Ga$_6$NP$_5$ (space group C222) by SevenNet-0 (machine-learned potential) → Debye temperature from elastic wave velocities 332.2 K